Calculated properties

amorphous InGaZnO4 generated with a cooling rate of 3 K/ps, O atom (neighbours Ga at 1.84 Å (which has 4 O), Zn at 1.94 Å (4 O), In at 2.09 Å (5 O); 2.54 Å from the defect) at interstitial H (charge 0; as H on metal; nearest metals Zn at 1.8 Å, Ga at 2.7 Å, Zn at 2.8 Å, Ga at 3.1 Å and Ga at 3.2 Å) / HSE06 on r²SCAN geometries (remark: a learned potential made the glass; this form is never the stable one in HSE06) / N_s↑ − N_s↓ in the atom's PAW sphere 0.005 electrons / p-orbital spin population in the atom's PAW sphere 0.040 electrons
OH-terminated amorphous SiO2 (4.1 OH nm⁻²), reaction O-[C4H12NSi]* + HfCp(OMe)3 → O-Hf(C5H5)(OMe)2* + [C4H12NSi]OMe (HfCp(OMe)3 = (cyclopentadienyl)trimethoxohafnium) at a full inhibitor layer of bis(dimethylamino)dimethylsilane (bound by SiMe2(NMe2)2 + H* → SiC4H12N* + C2H7N; 2.1 per nm²), 1.45 nm² cell / ωB97M-V//r²SCAN+rVV10 (remark: not checked against measurements; an unconfirmed saddle; one patch of a glass that a learned potential made; the slab has a lower form) / TS energy relative to separated reactants 0.61 eV / ΔE‡ (from the adsorbed state) 1.53 eV